Simulation summary

With transition-state theory on r²SCAN+rVV10 (no better than guessing on published processes), we obtain for the initial uptake of trichloro(cyclopentadienyl)hafnium with no inhibitor on bare Ru(0001) surface relative to amorphous HfO₂ with 6.7 OH nm⁻² (10 Pa precursor partial pressure) (remark: this method missed its lab check on sticking probabilities; first steps on ideal surfaces, not a film's selectivity; one patch of a glass that a learned potential made; this approach missed its lab check on selectivity; uptake on HfO2 may be too high; uptake on Ru(0001) may be too high) an orders of magnitude by which uptake on Ru(0001) is faster than on HfO₂ at 150 °C of 0.0, an orders of magnitude by which uptake on Ru(0001) is faster than on HfO₂ at 250 °C of 0.0 and an orders of magnitude by which uptake on Ru(0001) is faster than on HfO₂ at 350 °C of 0.0.